DFT results

At the DFT-PBEsol level, the step along [011] on the Al-ended (100) surface of NiAl (Pm-3m) (unreconstructed, one layer high, from the vicinal (6 -1 1) surface with terraces 12.2 Å wide, second lowest-energy edge termination in PBEsol at midway chemical potentials, whose least coordinated atom is Al with 6 neighbours, stoichiometric, mean over the Ni atoms with 13 neighbours within 2.98 Å) shows an outward displacement from the bulk site (normal to the vicinal surface) of 0.05 Å, a mean change in its bond lengths from the bulk of 0.1 % and a centre of its occupied d states (relative to the Fermi level) of -2.41 eV. At the DFT (r2SCAN) level, the (110) surface of RuAl (ruthenium monoaluminide) (#221) (Ru atom nearest the vacuum, 16.9 Å slab cut between atomic layers separated by 2.11 Å, top and bottom both ending in Ru and Al, positions optimized in the 1×1 cell) (remark: r2SCAN probably overstates the clean faces' magnetism) shows an outward displacement from the bulk site of -0.01 Å, a lateral displacement from the bulk site of 0.00 Å, a Bader charge of -1.74 e, a shortest Ru-Al distance of 2.58 Å and an atomic magnetic moment of 0.38 μB. At the DFT-PBEsol level, the A step (close-packed, with a square microfacet) on the (111) surface of CoSi$_{2}$ (cobalt disilicide) (fluorite structure, unreconstructed, terraces terminated by a complete Si-Co-Si trilayer, single-layer step, from vicinal (223) with terrace width 15.2 Å, third most stable edge termination in PBEsol at mid-range chemical potentials, lowest-coordinated atom 4-fold Co, Si deficit of 1 per period relative to bulk plus terraces, for the 4-fold coordinated Co atom (2.76 Å cutoff)) shows an outward displacement from the bulk site (normal to the vicinal surface) of -0.20 Å, a mean change in its bond lengths from the bulk of -2.9 % and a centre of its occupied d states (relative to the Fermi level) of -1.56 eV.